DFT results

When Cu7Sb (Fm-3m, cubic) is calculated with r2SCAN-L, the density of states N(E) averaged over approximately EF ± 0.2 eV is 0.344 states/eV per atom.